compound  space group  case  functional  remark  result
La₂NiO₃(OH)F  Ama2, no. 40  -  r2SCAN+U  -  maximum local magnetic moment 1.66 Bohr magnetons; μ0M 0.00 T; ferromagnetic stabilization energy relative to the lowest competing magnetic order -76 meV per magnetic atom
As2SeS  Pc  -  HSE  -  calculated bandgap 1.3 eV
KMoSe₂  Fd3̄m, no. 227  -  GGA-PBE  -  maximum local magnetic moment 2.11 Bohr magnetons; μ0M 0.00 T; ferromagnetic stabilization energy relative to the lowest competing magnetic order -14 meV per magnetic atom
BaZnSn  P6₃/mmc, no. 194  -  GGA-PBE  -  crystallographic density Dx 5.53 g cm⁻³; energy relative to the most stable decomposition products -22 meV atom⁻¹; atomization energy per atom 2.59 eV atom⁻¹; total density of states (TDOS) at EF 0.20 per eV per atom
U₇Si₂P  Cm, no. 8  -  r²SCAN  the magnetic order is undecided  magnetization M 0.6 Bohr magnetons per atom
TaSeBr  C2/m  -  r²SCAN  -  atomic volume 25 Å³ per atom
Hf3N4  Fd-3m  -  r²SCAN  -  magnetization M 0.0 Bohr magnetons per atom
SrV₃S₆  C2/m, no. 12  -  r²SCAN  -  crystallographic density Dx 3.34 g cm⁻³; energy relative to the most stable decomposition products 12 meV atom⁻¹; atomization energy per atom 4.77 eV atom⁻¹
KScSe₂  R3̄m, no. 166  gap: HSE06, wavelength: 589, thickness: 500  r2SCAN+rVV10 with independent particles and HSE06's gap, at long wavelengths  -  n(0) (IPA) 2.39; long-wavelength birefringence in the independent-particle approximation 0.176
HfNbTe  P4/nmm, no. 129  -  r2SCAN+D4  -  crystallographic density Dx 9.44 g cm⁻³; total density of states (TDOS) at EF 0.718 per eV per atom
gamma-ZrNiH₃  -  -  r²SCAN  -  crystallographic density Dx 6.45 g cm⁻³; energy relative to the most stable decomposition products -99 meV atom⁻¹; atomization energy per atom 3.95 eV atom⁻¹; total density of states (TDOS) at EF 0.25 per eV per atom
Fe₂BrF₅  P4/nbm, no. 125  -  r2SCAN+rVV10  -  crystallographic density Dx 3.80 g cm⁻³; atomization energy per atom 4.24 eV atom⁻¹
Ca₂BeWN₄  C2, no. 5  -  r2SCAN+rVV10  -  shear modulus μ 37 GPa; Young's modulus E 101 GPa
SnMoF5  C2/c  -  r2SCAN+U  -  atomic volume 15 Å³ per atom
CaLaV₂O₆  Imm2, no. 44  -  r²SCAN  -  atomic volume 11 Å³ per atom
RbMgVO₄  R3, no. 146  -  r²SCAN  -  crystallographic density Dx 2.81 g cm⁻³; atomization energy per atom 5.30 eV atom⁻¹